Calculated properties

With transition-state theory on optB88-vdW//r²SCAN+rVV10 (no better than guessing on published processes), we obtain for the initial uptake of tricarbonyl(trimethylenemethane)ruthenium after the inhibitor acetic acid (100 Pa; a layer with a one-molecule gap in each cell wherever it stays, which leaves SiOCH with none) on bare Ru(0001) surface versus a methylated amorphous SiO2 surface used to model SiOCH, with 2.8 Si-CH3 and 1.4 OH per nm² (precursor pressure of 10 Pa) (remark: r2SCAN+rVV10 missed its lab check on sticking probabilities; first steps on ideal surfaces, not a film's selectivity; one patch of a glass that a learned potential made; the limits are for a further step that takes 1 s or no time; the slab may have a lower form; this approach missed its lab check on selectivity; uptake on Ru(0001) is rough; uptake on SiOCH may be too low) a lower limit of log10 r_uptake(Ru(0001)) − log10 r_uptake(SiOCH) at 250 °C of -14.0, a lower limit of log10 r_uptake(Ru(0001)) − log10 r_uptake(SiOCH) at 350 °C of -11.9, an upper bound for the uptake rate on Ru(0001) relative to that on SiOCH, as log10, at 250 °C of -12.4 and an upper bound for the uptake rate on Ru(0001) relative to that on SiOCH, as log10, at 350 °C of -8.4.